Relaxed structures from a DFT study of interstitial B at the coincidence interface of tetragonal WSi2(110) with Ta-terminated WC-type TaN(0001)

They can include metastable forms and reference structures, such as a clean host or a free molecule. Learned potentials proposed many of the starting structures, and made any amorphous part.

A periodic cell (BN27Si48Ta36W24), relaxed in r2SCAN with the first 30 atoms held:
136
Lattice="9.0291 0 0 4.4596 7.8509 0 -0.1231 0.2119 24.719" pbc="T T T"
Si 3.441 1.453 0.026
Si 12.507 6.702 0.018
N 5.983 5.327 20.612
N 1.55 2.692 20.703
N 4.555 2.67 20.68
N 7.56 2.696 20.681
N 3.017 5.288 20.718
N 9.033 5.284 20.68
N 4.517 7.924 20.723
N 7.547 7.917 20.694
N 10.522 7.92 20.73
Ta 7.423 4.5 22.035
Ta 6.108 1.781 22.132
Ta 4.52 4.399 22.071
Ta 9.045 6.99 22.148
Ta 6.052 7.072 22.096
Ta 3.102 1.817 22.225
Ta 9.1 1.89 22.154
Ta 10.508 4.349 22.18
Ta 12.052 7.009 22.234
Si 5.632 5.585 24.294
Si 10.167 2.918 24.442
Si 5.564 3.06 24.399
Si 10.132 5.704 24.447
Si 7.736 6.951 24.427
W 5.571 0.404 24.542
Si 7.836 1.638 24.463
W 3.317 4.338 24.533
W 1.064 0.369 24.561
W 7.966 4.25 24.55
Si 6.847 3.459 2.017
Si 4.576 4.762 2.039
Si 9.084 4.758 2.046
Si 2.311 0.823 2.113
Si 6.841 0.842 2.053
W 9.102 2.134 2.077
W 4.595 2.161 2.073
Si 2.317 3.46 2.051
W 6.821 6.063 2.058
W 11.316 6.07 2.084
Si 4.565 7.384 2.116
Si 9.056 7.378 2.055
W 1.199 0.19 4.342
W 5.711 0.194 4.329
Si 3.462 1.511 4.335
Si 7.969 1.513 4.321
Si 5.697 2.811 4.338
Si 10.196 2.806 4.325
W 3.43 4.12 4.326
W 7.944 4.119 4.328
Si 5.69 5.426 4.318
Si 10.194 5.429 4.345
Si 7.916 6.724 4.314
Si 12.424 6.728 4.339
Si 2.298 0.854 6.605
Si 6.822 0.857 6.587
W 4.564 2.163 6.593
W 9.072 2.167 6.598
Si 2.299 3.479 6.577
Si 6.823 3.477 6.608
Si 4.529 4.775 6.59
Si 9.043 4.775 6.605
W 6.787 6.094 6.58
W 11.302 6.095 6.603
Si 4.521 7.406 6.584
Si 9.052 7.406 6.587
W 1.167 0.225 8.821
Si 3.423 1.53 8.835
W 3.404 4.133 8.842
Si 5.669 5.464 8.82
Si 7.877 6.739 8.822
W 5.705 0.211 8.861
Si 7.936 1.53 8.905
Si 5.675 2.82 8.884
Si 10.168 2.855 8.865
W 7.91 4.144 8.857
Si 10.182 5.434 8.878
Si 12.427 6.762 8.888
Si 4.554 4.838 10.914
Si 9.1 7.26 10.905
Si 2.105 1.066 10.961
W 4.499 2.13 11.08
W 9.007 2.309 11.109
W 6.763 6.095 11.09
W 11.342 6.069 11.129
Si 2.384 3.492 11.242
Si 6.681 3.507 11.225
Si 6.853 0.794 11.261
Si 9.017 4.842 11.264
Si 4.53 7.467 11.46
B 3.306 0.141 12.128
Ta 4.548 4.458 13.434
Ta 6.119 1.874 13.537
Ta 7.659 4.386 13.528
Ta 10.493 4.388 13.534
Ta 9.141 7.014 13.54
Ta 9.12 1.658 13.638
Ta 3.082 1.837 13.574
Ta 12.02 7.037 13.64
Ta 6.115 7.057 13.609
N 1.55 2.67 15.026
N 4.569 2.667 14.966
N 7.601 2.662 15.015
N 3.042 5.291 14.975
N 6.065 5.299 14.964
N 9.073 5.289 15.008
N 10.553 7.916 15.036
N 4.537 7.857 15.077
N 7.56 7.92 15.053
Ta 3.067 1.802 16.431
Ta 6.081 1.803 16.416
Ta 9.089 1.792 16.447
Ta 4.555 4.418 16.379
Ta 7.562 4.415 16.395
Ta 10.577 4.41 16.411
Ta 6.046 7.031 16.436
Ta 9.053 7.041 16.424
Ta 12.061 7.028 16.451
N 4.56 2.676 17.841
N 7.57 2.674 17.847
N 3.036 5.29 17.849
N 6.041 5.287 17.824
N 9.06 5.294 17.842
N 1.557 2.676 17.868
N 4.518 7.909 17.875
N 7.54 7.918 17.862
N 10.544 7.912 17.865
Ta 4.534 4.426 19.247
Ta 7.543 4.426 19.245
Ta 3.062 1.807 19.297
Ta 6.07 1.808 19.278
Ta 9.074 1.807 19.298
Ta 10.558 4.427 19.29
Ta 6.023 7.048 19.269
Ta 9.04 7.037 19.285
Ta 12.046 7.043 19.312

A periodic cell (BN27Si48Ta36W24), relaxed in r2SCAN with the first 30 atoms held:
136
Lattice="9.0291 0 0 4.4596 7.8509 0 -0.1231 0.2119 24.719" pbc="T T T"
Si 3.441 1.453 0.026
Si 12.507 6.702 0.018
N 5.983 5.327 20.612
N 1.55 2.692 20.703
N 4.555 2.67 20.68
N 7.56 2.696 20.681
N 3.017 5.288 20.718
N 9.033 5.284 20.68
N 4.517 7.924 20.723
N 7.547 7.917 20.694
N 10.522 7.92 20.73
Ta 7.423 4.5 22.035
Ta 6.108 1.781 22.132
Ta 4.52 4.399 22.071
Ta 9.045 6.99 22.148
Ta 6.052 7.072 22.096
Ta 3.102 1.817 22.225
Ta 9.1 1.89 22.154
Ta 10.508 4.349 22.18
Ta 12.052 7.009 22.234
Si 5.632 5.585 24.294
Si 10.167 2.918 24.442
Si 5.564 3.06 24.399
Si 10.132 5.704 24.447
Si 7.736 6.951 24.427
W 5.571 0.404 24.542
Si 7.836 1.638 24.463
W 3.317 4.338 24.533
W 1.064 0.369 24.561
W 7.966 4.25 24.55
Si 6.861 0.844 2.049
Si 2.338 3.464 2.05
Si 6.866 3.461 2.016
Si 4.596 4.766 2.034
Si 9.105 4.761 2.04
Si 2.331 0.825 2.114
W 9.123 2.138 2.072
W 4.614 2.163 2.067
W 6.841 6.066 2.054
W 11.335 6.073 2.083
Si 4.585 7.387 2.114
Si 9.076 7.381 2.054
W 1.237 0.194 4.34
W 5.748 0.201 4.322
Si 3.498 1.517 4.334
Si 8.008 1.518 4.315
Si 5.732 2.816 4.331
Si 10.238 2.814 4.311
W 3.469 4.126 4.316
W 7.982 4.125 4.32
Si 5.725 5.431 4.31
Si 10.233 5.435 4.342
Si 7.952 6.729 4.308
Si 12.464 6.734 4.338
Si 2.352 0.863 6.609
Si 6.878 0.864 6.569
W 4.612 2.176 6.588
W 9.135 2.179 6.578
Si 2.354 3.487 6.576
Si 6.876 3.489 6.594
Si 4.583 4.784 6.58
Si 9.102 4.78 6.596
W 6.839 6.096 6.57
W 11.362 6.098 6.593
Si 4.587 7.415 6.6
Si 9.105 7.414 6.571
W 5.78 0.223 8.814
Si 8.059 1.561 8.812
W 3.468 4.149 8.84
Si 5.728 5.468 8.823
Si 7.936 6.739 8.772
W 1.251 0.234 8.854
Si 3.489 1.528 8.866
Si 5.74 2.837 8.859
Si 10.271 2.849 8.886
W 7.989 4.156 8.85
Si 10.244 5.453 8.874
Si 12.493 6.777 8.88
Si 4.592 4.858 10.94
Si 8.979 7.373 10.872
Si 7.054 0.983 10.97
W 4.647 2.105 11.071
W 9.174 2.314 11.097
W 6.803 6.085 11.084
W 11.357 6.129 11.127
Si 2.341 0.777 11.243
Si 2.488 3.474 11.228
Si 6.798 3.497 11.209
Si 9.044 4.874 11.262
Si 4.559 7.48 11.445
B 5.856 0.127 12.217
Ta 4.482 4.429 13.45
Ta 2.987 1.842 13.538
Ta 7.598 4.355 13.543
Ta 10.441 4.383 13.502
Ta 9.044 1.661 13.643
Ta 6.025 1.836 13.602
Ta 6.047 7.031 13.604
Ta 8.959 6.971 13.559
Ta 11.963 7.047 13.65
N 4.528 2.65 14.983
N 7.551 2.647 15.036
N 1.5 2.659 15.016
N 2.992 5.284 14.978
N 6.011 5.278 14.97
N 9.042 5.272 15.009
N 7.509 7.903 15.024
N 4.487 7.853 15.08
N 10.504 7.901 15.078
Ta 3.031 1.793 16.419
Ta 6.043 1.791 16.439
Ta 4.517 4.408 16.385
Ta 7.526 4.404 16.4
Ta 10.543 4.402 16.408
Ta 6.006 7.019 16.432
Ta 9.016 7.03 16.432
Ta 9.052 1.784 16.45
Ta 12.021 7.021 16.461
N 4.529 2.669 17.846
N 6.015 5.281 17.826
N 9.035 5.286 17.843
N 1.534 2.669 17.864
N 7.546 2.67 17.857
N 3.009 5.282 17.852
N 4.493 7.902 17.877
N 7.514 7.914 17.859
N 10.519 7.902 17.876
Ta 4.519 4.423 19.249
Ta 7.53 4.423 19.248
Ta 3.049 1.804 19.296
Ta 6.057 1.805 19.285
Ta 9.062 1.803 19.3
Ta 10.546 4.423 19.289
Ta 6.009 7.046 19.268
Ta 9.027 7.033 19.287
Ta 12.033 7.038 19.316

A periodic cell (BN27Si48Ta36W24), relaxed in r2SCAN with the first 30 atoms held:
136
Lattice="9.0291 0 0 4.4596 7.8509 0 -0.1231 0.2119 24.719" pbc="T T T"
Si 3.441 1.453 0.026
Si 12.507 6.702 0.018
N 5.983 5.327 20.612
N 1.55 2.692 20.703
N 4.555 2.67 20.68
N 7.56 2.696 20.681
N 3.017 5.288 20.718
N 9.033 5.284 20.68
N 4.517 7.924 20.723
N 7.547 7.917 20.694
N 10.522 7.92 20.73
Ta 7.423 4.5 22.035
Ta 6.108 1.781 22.132
Ta 4.52 4.399 22.071
Ta 9.045 6.99 22.148
Ta 6.052 7.072 22.096
Ta 3.102 1.817 22.225
Ta 9.1 1.89 22.154
Ta 10.508 4.349 22.18
Ta 12.052 7.009 22.234
Si 5.632 5.585 24.294
Si 10.167 2.918 24.442
Si 5.564 3.06 24.399
Si 10.132 5.704 24.447
Si 7.736 6.951 24.427
W 5.571 0.404 24.542
Si 7.836 1.638 24.463
W 3.317 4.338 24.533
W 1.064 0.369 24.561
W 7.966 4.25 24.55
Si 6.879 3.445 2.02
Si 9.117 4.744 2.045
Si 4.608 4.75 2.038
Si 2.343 0.808 2.118
Si 6.872 0.829 2.055
W 4.625 2.147 2.074
W 9.135 2.122 2.08
Si 2.35 3.448 2.055
W 6.854 6.051 2.061
W 11.348 6.057 2.09
Si 4.598 7.37 2.118
Si 9.089 7.365 2.057
W 1.261 0.164 4.349
W 5.772 0.171 4.337
Si 3.523 1.488 4.338
Si 8.031 1.489 4.326
Si 5.756 2.786 4.34
Si 10.257 2.782 4.326
W 3.492 4.096 4.329
W 8.005 4.095 4.333
Si 5.751 5.403 4.322
Si 10.255 5.405 4.349
Si 7.977 6.7 4.317
Si 12.487 6.704 4.346
Si 2.39 0.821 6.598
Si 6.912 0.821 6.586
W 4.647 2.132 6.605
W 9.166 2.129 6.602
Si 2.387 3.443 6.587
Si 6.912 3.444 6.609
Si 4.616 4.739 6.589
Si 9.133 4.737 6.609
W 6.875 6.059 6.587
W 11.393 6.055 6.61
Si 4.617 7.375 6.616
Si 9.14 7.373 6.602
Si 5.784 5.414 8.812
Si 7.991 6.695 8.824
W 1.286 0.178 8.871
W 5.813 0.17 8.858
Si 3.536 1.472 8.881
Si 8.06 1.499 8.903
Si 5.796 2.758 8.875
Si 10.305 2.797 8.872
W 3.517 4.084 8.86
W 8.035 4.095 8.865
Si 10.288 5.396 8.893
Si 12.52 6.716 8.879
Si 4.778 4.557 10.913
Si 9.127 7.318 10.914
W 4.672 2.067 11.13
W 9.266 2.262 11.098
W 6.87 6.022 11.068
W 11.453 6.056 11.127
Si 4.568 7.644 11.101
Si 2.472 0.696 11.249
Si 6.929 3.372 11.242
Si 9.109 4.851 11.244
Si 2.499 3.433 11.251
Si 6.933 0.789 11.369
B 4.597 6.044 12.171
Ta 2.925 1.822 13.547
Ta 4.334 4.307 13.499
Ta 7.557 4.436 13.539
Ta 10.415 4.4 13.512
Ta 9.046 7.067 13.45
Ta 8.949 1.745 13.645
Ta 5.985 1.864 13.612
Ta 6.055 7.131 13.57
Ta 11.97 7.063 13.627
N 1.456 2.678 15.011
N 4.503 2.651 15.027
N 7.5 2.699 15.04
N 2.961 5.292 14.985
N 6.015 5.317 14.969
N 9.019 5.311 14.989
N 7.495 7.941 15.011
N 10.487 7.922 15.029
N 4.473 7.879 15.053
Ta 3.012 1.81 16.422
Ta 6.024 1.811 16.438
Ta 9.03 1.809 16.447
Ta 4.502 4.427 16.39
Ta 7.506 4.436 16.4
Ta 10.52 4.425 16.407
Ta 5.996 7.037 16.415
Ta 9.005 7.049 16.402
Ta 12.008 7.039 16.444
N 2.997 5.301 17.849
N 6.005 5.301 17.823
N 9.023 5.306 17.835
N 7.506 7.921 17.848
N 1.518 2.683 17.863
N 4.518 2.68 17.85
N 7.533 2.684 17.856
N 4.482 7.914 17.866
N 10.507 7.912 17.861
Ta 4.513 4.431 19.25
Ta 7.524 4.432 19.247
Ta 3.042 1.809 19.296
Ta 6.051 1.811 19.284
Ta 9.056 1.81 19.298
Ta 10.539 4.431 19.288
Ta 9.021 7.04 19.279
Ta 12.027 7.046 19.31
Ta 6.004 7.053 19.263

A periodic cell (BN27Si48Ta36W24), relaxed in r2SCAN with the first 30 atoms held:
136
Lattice="9.0291 0 0 4.4596 7.8509 0 -0.1231 0.2119 24.719" pbc="T T T"
Si 3.441 1.453 0.026
Si 12.507 6.702 0.018
N 5.983 5.327 20.612
N 1.55 2.692 20.703
N 4.555 2.67 20.68
N 7.56 2.696 20.681
N 3.017 5.288 20.718
N 9.033 5.284 20.68
N 4.517 7.924 20.723
N 7.547 7.917 20.694
N 10.522 7.92 20.73
Ta 7.423 4.5 22.035
Ta 6.108 1.781 22.132
Ta 4.52 4.399 22.071
Ta 9.045 6.99 22.148
Ta 6.052 7.072 22.096
Ta 3.102 1.817 22.225
Ta 9.1 1.89 22.154
Ta 10.508 4.349 22.18
Ta 12.052 7.009 22.234
Si 5.632 5.585 24.294
Si 10.167 2.918 24.442
Si 5.564 3.06 24.399
Si 10.132 5.704 24.447
Si 7.736 6.951 24.427
W 5.571 0.404 24.542
Si 7.836 1.638 24.463
W 3.317 4.338 24.533
W 1.064 0.369 24.561
W 7.966 4.25 24.55
Si 6.874 3.47 2.022
Si 4.604 4.775 2.039
Si 9.113 4.77 2.043
Si 2.338 0.834 2.119
Si 6.869 0.853 2.054
W 9.131 2.147 2.077
W 4.621 2.172 2.069
Si 2.345 3.472 2.057
W 6.85 6.076 2.06
W 11.344 6.081 2.088
Si 4.593 7.395 2.118
Si 9.085 7.39 2.061
W 1.251 0.212 4.347
W 5.764 0.218 4.331
Si 3.512 1.533 4.338
Si 8.022 1.535 4.328
Si 5.75 2.834 4.337
Si 10.25 2.829 4.328
W 3.484 4.143 4.327
W 7.998 4.143 4.325
Si 5.743 5.45 4.323
Si 7.969 6.748 4.319
Si 12.479 6.752 4.345
Si 10.248 5.453 4.351
Si 2.375 0.888 6.614
Si 6.903 0.889 6.592
W 4.64 2.196 6.591
W 9.152 2.201 6.598
Si 2.375 3.511 6.587
Si 6.903 3.513 6.6
Si 4.606 4.812 6.588
Si 9.125 4.809 6.605
W 6.866 6.128 6.583
W 11.38 6.129 6.606
Si 4.604 7.444 6.614
Si 9.129 7.442 6.6
Si 5.791 2.872 8.832
W 3.498 4.184 8.838
W 8.021 4.191 8.849
Si 5.77 5.504 8.825
Si 7.97 6.791 8.831
W 1.275 0.261 8.857
W 5.81 0.26 8.867
Si 3.518 1.571 8.862
Si 8.053 1.578 8.921
Si 10.283 2.879 8.883
Si 10.274 5.479 8.886
Si 12.52 6.809 8.898
Si 4.647 4.899 10.924
Si 9.157 7.348 10.927
W 4.642 2.288 11.007
W 9.203 2.345 11.123
W 6.852 6.133 11.116
W 11.417 6.116 11.118
Si 2.349 0.878 11.153
Si 6.839 3.519 11.167
Si 2.475 3.552 11.23
Si 6.995 0.887 11.284
Si 9.099 4.89 11.257
Si 4.599 7.505 11.431
B 4.16 0.689 12.369
Ta 4.503 4.476 13.448
Ta 2.928 1.993 13.532
Ta 7.597 4.357 13.531
Ta 10.463 4.381 13.542
Ta 9.139 6.804 13.498
Ta 9 1.652 13.641
Ta 5.962 1.789 13.556
Ta 11.993 7.03 13.618
Ta 6.075 7.061 13.602
N 7.513 2.631 15.002
N 4.489 2.668 14.963
N 2.995 5.273 14.983
N 6.007 5.275 14.959
N 7.472 7.875 15.05
N 10.484 7.863 15.019
N 1.454 2.639 15.052
N 9.012 5.211 15.056
N 4.479 7.849 15.075
Ta 3.011 1.776 16.411
Ta 6.022 1.776 16.414
Ta 4.507 4.4 16.382
Ta 7.509 4.383 16.402
Ta 10.526 4.386 16.422
Ta 5.998 7.011 16.43
Ta 8.994 7.011 16.407
Ta 12.01 7.008 16.447
Ta 9.032 1.771 16.453
N 4.521 2.659 17.837
N 7.529 2.657 17.849
N 6.006 5.272 17.827
N 9.023 5.278 17.846
N 1.522 2.658 17.87
N 3.002 5.278 17.851
N 4.483 7.892 17.874
N 7.507 7.901 17.851
N 10.506 7.894 17.858
Ta 4.515 4.418 19.248
Ta 7.523 4.418 19.248
Ta 3.044 1.799 19.293
Ta 6.05 1.798 19.276
Ta 9.055 1.797 19.299
Ta 10.541 4.419 19.292
Ta 6.004 7.04 19.266
Ta 9.021 7.028 19.28
Ta 12.027 7.034 19.311

A periodic cell (BN27Si48Ta36W24), relaxed in r2SCAN with the first 30 atoms held:
136
Lattice="9.0291 0 0 4.4596 7.8509 0 -0.1231 0.2119 24.719" pbc="T T T"
Si 3.441 1.453 0.026
Si 12.507 6.702 0.018
N 5.983 5.327 20.612
N 1.55 2.692 20.703
N 4.555 2.67 20.68
N 7.56 2.696 20.681
N 3.017 5.288 20.718
N 9.033 5.284 20.68
N 4.517 7.924 20.723
N 7.547 7.917 20.694
N 10.522 7.92 20.73
Ta 7.423 4.5 22.035
Ta 6.108 1.781 22.132
Ta 4.52 4.399 22.071
Ta 9.045 6.99 22.148
Ta 6.052 7.072 22.096
Ta 3.102 1.817 22.225
Ta 9.1 1.89 22.154
Ta 10.508 4.349 22.18
Ta 12.052 7.009 22.234
Si 5.632 5.585 24.294
Si 10.167 2.918 24.442
Si 5.564 3.06 24.399
Si 10.132 5.704 24.447
Si 7.736 6.951 24.427
W 5.571 0.404 24.542
Si 7.836 1.638 24.463
W 3.317 4.338 24.533
W 1.064 0.369 24.561
W 7.966 4.25 24.55
Si 6.889 3.437 2.02
Si 4.618 4.743 2.039
Si 9.128 4.737 2.043
Si 2.353 0.8 2.12
Si 6.882 0.821 2.056
W 4.635 2.139 2.072
W 9.146 2.115 2.079
Si 2.36 3.44 2.058
W 6.864 6.043 2.061
W 11.359 6.049 2.09
Si 4.609 7.362 2.119
Si 9.099 7.358 2.059
W 5.791 0.156 4.336
Si 3.54 1.471 4.342
Si 8.05 1.473 4.327
Si 5.774 2.771 4.339
Si 10.278 2.767 4.327
W 3.512 4.081 4.328
W 8.025 4.08 4.328
Si 5.77 5.387 4.324
Si 10.278 5.391 4.348
Si 7.995 6.686 4.318
Si 12.508 6.689 4.348
W 1.28 0.15 4.351
Si 2.415 0.796 6.621
Si 6.941 0.798 6.587
W 4.673 2.11 6.602
W 9.192 2.111 6.599
Si 2.419 3.422 6.593
Si 6.938 3.419 6.603
Si 4.645 4.719 6.594
Si 9.166 4.72 6.585
W 6.904 6.034 6.585
W 11.425 6.032 6.61
Si 4.649 7.352 6.621
Si 9.168 7.351 6.605
W 8.073 4.067 8.836
Si 5.816 5.386 8.824
Si 8.029 6.664 8.825
W 1.328 0.145 8.875
W 5.851 0.137 8.852
Si 3.574 1.448 8.894
Si 8.115 1.439 8.9
Si 5.815 2.736 8.856
Si 10.349 2.761 8.867
W 3.557 4.062 8.875
Si 10.321 5.373 8.882
Si 12.557 6.701 8.905
Si 9.148 7.326 10.917
Si 7.121 3.204 10.99
Si 4.619 4.912 10.969
W 4.75 2.077 11.123
W 9.34 2.183 11.083
W 6.918 5.997 11.067
W 11.423 6.022 11.141
Si 2.499 0.655 11.224
Si 9.148 4.8 11.223
Si 2.531 3.429 11.257
Si 7.004 0.753 11.407
Si 4.635 7.421 11.383
B 5.842 3.951 12.214
Ta 2.867 1.796 13.518
Ta 4.143 4.354 13.5
Ta 7.648 4.405 13.515
Ta 10.393 4.405 13.524
Ta 9.025 7.101 13.456
Ta 8.943 1.689 13.626
Ta 5.945 1.896 13.613
Ta 6.016 7.005 13.583
Ta 11.973 7.045 13.638
N 1.432 2.664 15.004
N 4.452 2.679 14.994
N 7.496 2.703 15.022
N 6.008 5.336 15.001
N 9.011 5.327 15.014
N 7.464 7.94 14.987
N 10.466 7.944 15.022
N 2.927 5.341 15.051
N 4.454 7.878 15.067
Ta 2.993 1.816 16.41
Ta 6.008 1.822 16.429
Ta 9.015 1.81 16.444
Ta 4.484 4.441 16.388
Ta 7.493 4.448 16.393
Ta 10.5 4.433 16.418
Ta 5.98 7.043 16.422
Ta 8.989 7.06 16.403
Ta 11.991 7.051 16.456
N 4.506 2.686 17.843
N 5.997 5.304 17.825
N 9.012 5.313 17.839
N 7.495 7.928 17.846
N 1.508 2.685 17.86
N 7.521 2.689 17.85
N 2.985 5.308 17.859
N 4.472 7.92 17.873
N 10.493 7.922 17.862
Ta 4.508 4.434 19.25
Ta 7.518 4.434 19.245
Ta 3.037 1.812 19.292
Ta 6.045 1.815 19.279
Ta 9.05 1.812 19.296
Ta 10.534 4.433 19.29
Ta 9.015 7.044 19.279
Ta 12.022 7.049 19.314
Ta 5.998 7.056 19.264

A slab (BN27Si48Ta36W24), relaxed in r2SCAN with the first 30 atoms held:
136
Lattice="9.0291 0 0 4.4596 7.8509 0 0 0 35.37" pbc="T T F"
N 3.087 0.066 13.647
N 4.555 2.67 13.633
N 7.56 2.696 13.634
N 5.983 5.327 13.565
N 9.033 5.284 13.633
N 0.057 0.073 13.676
N 6.062 0.069 13.683
N 1.55 2.692 13.656
N 3.017 5.288 13.671
Ta 4.52 4.399 15.024
Ta 7.423 4.5 14.988
Ta 6.052 7.072 15.049
Ta 6.108 1.781 15.085
Ta 9.1 1.89 15.107
Ta 10.508 4.349 15.133
Ta 9.045 6.99 15.101
Ta 3.102 1.817 15.178
Ta 12.052 7.009 15.187
Si 5.632 5.585 17.247
Si 7.836 1.638 17.416
Si 10.167 2.918 17.395
Si 5.564 3.06 17.352
Si 10.132 5.704 17.4
Si 7.736 6.951 17.38
W 1.064 0.369 17.514
W 5.571 0.404 17.495
W 7.966 4.25 17.503
W 3.317 4.338 17.486
Si 3.318 1.665 17.698
Si 12.384 6.914 17.69
B 7.561 0.936 5.24
Ta 3.046 1.822 6.514
Ta 6.014 1.84 6.483
Ta 9.109 1.839 6.484
Ta 4.525 4.427 6.509
Ta 10.56 4.427 6.515
Ta 7.545 4.498 6.509
Ta 6.078 7.017 6.512
Ta 8.979 7.019 6.514
Ta 12.041 6.998 6.487
N 0.052 0.066 7.948
N 6.063 0.065 7.949
N 7.555 2.69 7.943
N 3.06 0.063 7.974
N 1.563 2.702 7.975
N 4.516 2.701 7.971
N 3.021 5.271 7.973
N 6.037 5.307 7.968
N 9.038 5.308 7.973
Ta 3.046 1.81 9.371
Ta 6.058 1.811 9.351
Ta 9.064 1.812 9.354
Ta 4.533 4.432 9.36
Ta 7.542 4.424 9.355
Ta 10.549 4.431 9.371
Ta 12.037 7.05 9.359
Ta 6.013 7.052 9.36
Ta 9.034 7.05 9.367
N 0.04 0.071 10.8
N 3.061 0.073 10.804
N 6.075 0.067 10.801
N 1.538 2.682 10.808
N 4.543 2.679 10.795
N 7.556 2.679 10.788
N 3.016 5.31 10.802
N 6.029 5.306 10.783
N 9.044 5.303 10.798
Ta 3.053 1.81 12.247
Ta 6.063 1.812 12.224
Ta 9.066 1.811 12.238
Ta 4.524 4.433 12.206
Ta 7.535 4.431 12.199
Ta 10.55 4.431 12.243
Ta 9.033 7.042 12.234
Ta 6.013 7.054 12.214
Ta 12.038 7.049 12.253
Si 6.731 1.043 19.737
W 4.484 2.362 19.749
Si 2.207 3.662 19.737
Si 6.737 3.66 19.701
Si 4.467 4.965 19.725
Si 8.975 4.96 19.728
W 6.711 6.265 19.737
Si 8.946 7.579 19.741
Si 2.203 1.024 19.799
W 8.993 2.336 19.753
W 11.206 6.271 19.761
Si 4.455 7.584 19.799
W 1.103 0.381 22.029
W 5.613 0.387 22.013
Si 3.362 1.702 22.027
Si 7.869 1.702 22.014
Si 5.599 3.002 22.03
Si 10.103 3.001 22.017
W 3.335 4.313 22.01
W 7.847 4.31 22.009
Si 5.592 5.618 22.017
Si 10.096 5.62 22.036
Si 7.82 6.916 22.011
Si 12.331 6.922 22.032
Si 2.224 1.038 24.301
Si 6.736 1.038 24.294
W 4.474 2.349 24.278
W 8.989 2.348 24.277
Si 2.212 3.66 24.295
Si 6.728 3.66 24.295
Si 4.452 4.963 24.294
Si 8.964 4.961 24.296
W 6.704 6.274 24.277
W 11.217 6.273 24.281
Si 4.44 7.583 24.303
Si 8.955 7.584 24.294
W 1.101 0.387 26.532
W 5.615 0.386 26.53
W 3.331 4.312 26.53
W 7.845 4.312 26.531
Si 3.358 1.7 26.585
Si 7.872 1.7 26.583
Si 5.59 2.999 26.583
Si 10.104 2.999 26.583
Si 5.587 5.625 26.583
Si 10.101 5.625 26.584
Si 7.819 6.924 26.584
Si 12.333 6.924 26.585
W 4.474 2.35 28.712
W 8.988 2.35 28.712
W 6.703 6.275 28.712
W 11.217 6.275 28.712
Si 2.188 1.02 28.871
Si 6.703 1.02 28.868
Si 2.244 3.68 28.868
Si 6.758 3.68 28.87
Si 4.418 4.945 28.868
Si 8.932 4.945 28.871
Si 4.473 7.605 28.871
Si 8.988 7.605 28.869
